DFT results

crystal  symmetry  functional  result
C<sub>10</sub>H<sub>2</sub>F<sub>4</sub>O<sub>2</sub>Se  P-1, triclinic  OFR2  mean electron effective mass 1.09 m_e
SrRh2Se6  P-31m  MACE-MPA-0 (machine-learned potential)  formation energy -0.59 eV/atom